Calculated properties

wurtzite gallium mononitride [P6<sub>3</sub>mc], interstitial tungsten atom (W<sub>i</sub>), charge +3, spin 1/2, about Cs symmetry, nucleus: Ga with 4 N at 1.91 to 2.02 Å, 2.91 Å from the atom with the most spin by PBEsol on HSE06 geometries → ⁶⁹Ga nuclear quadrupole coupling eQV_zz/h 24.6 MHz, net spin within the atom's Voronoi cell 0.006 electrons
monoclinic gallium sesquioxide, magnesium–vacancy defect pair (Mg<sub>Ga</sub>–V<sub>O</sub>), charge 0, spin 1/2, on the O site with 3 Ga at a mean 1.91 Å and the Ga site with 6 O at a mean 2.00 Å, about C1 symmetry, nucleus: Ga with 5 O at 1.91 to 1.98 Å, 3.52 Å from the atom with the most spin by HSE06 (remark: this charge is never the stable one) → ⁶⁹Ga nuclear quadrupole coupling eQV_zz/h 30.7 MHz, η<sub>Q</sub> 0.09, net spin within the atom's Voronoi cell 0.068 electrons, l = 0 projected spin population in the atom's PAW sphere 0.004 electrons, net p-electron spin within the atom's projector augmented-wave sphere 0.007 electrons, integrated d spin density inside the atomic PAW sphere 0.005 electrons
InGaZnO4 [P2/m], Hf on In's site next to interstitial O, Ga and Zn ordered in rows, charge +2, spin 1/2, on the In site with 6 O at a mean 2.19 Å, about Cs symmetry, nucleus: Ga with 5 O at 1.86 to 2.22 Å, 2.22 Å from the atom with the most spin by DD-PBE0 on HSE06 geometries → ⁶⁹Ga nuclear quadrupole coupling eQV_zz/h 23.7 MHz, net spin within the atom's Voronoi cell -0.001 electrons